Calculated properties

r²SCAN gives a Ga atom (bonded to 5 O; 3.40 Å from the defect) at an O vacancy holding one H (charge +1; as H on metal; the missing O was bonded to 1 Ga and 2 Zn; nearest metals Zn at 2.1 Å, Ga at 2.2 Å, Zn at 2.5 Å, Zn at 3.3 Å and Ga at 3.8 Å) in reduced-density amorphous InGaZnO4 (ρ = 5.53 g cm⁻³) (remark: not checked against measurements; a learned potential made the glass; includes a lasting rearrangement of the glass; without the cell's charged background, about 0.2 eV higher per unit of positive charge; with the core hole its sign may differ) a ΔEB(Ga 1s, initial state) with respect to the pristine-film Ga average of -0.14 eV and an initial-state chemical shift of the Ga 1s XPS binding energy from the same atom's defect-free value of 0.09 eV.